Simulation summary

According to r²SCAN, Pt2Zn4GaAl (space group P-6m2) has a volume per atom of 15.5 A^3/atom.

At the r2SCAN+U level, Cu3NiO(PO4)2 (space group P21/c) shows an average Bader charge of Cu of 1.27 e, an average Bader charge of Ni of 1.45 e, an average Bader charge of P of 3.87 e and an average Bader charge of O of -1.45 e.

According to r²SCAN, Ti3CrIn2C2 (space group P3m1) has a T_MF of 822 K and a Weiss temperature of 822 K.

At the r²SCAN level, Fe5Si (space group Cmmm) shows a net magnetic moment μ of 2.09 μ_B/atom.

According to r²SCAN, Ta2Nb2Ru (space group I4/mmm) has an average Bader volume of Ta of 16.3 Å³, an average Bader volume of Nb of 16.6 Å³ and an average Bader volume of Ru of 19.3 Å³.

At the r²SCAN level, Pd7AgGe2 (space group I4/mmm) shows a R(450 nm) of 49 %, a R(550 nm) of 54 %, a R(633 nm) of 61 % and a R(650 nm) of 62 %.

At the r2SCAN+rVV10 level, Gd3CBr5 (space group P-1) shows a m*_DOS (electrons) of 5.4 mₑ, a N_C (300 K) of 3.1e+20 per cm³, an energy separation to the next conduction band of the same spin of 0.18 eV, an effective mass of holes of 1.7 mₑ, a valence band DOS mass of 2.8 mₑ and a hole effective density of states (Nv) at room temperature of 1.2e+20 per cm³.

At the r²SCAN level, recoil-free γ-ray resonance absorption by iridium-193 in YIrSn2 (space group Cmcm) shows an isomer shift (IS) at the Ir site relative to Ir metal of -0.38 mm/s.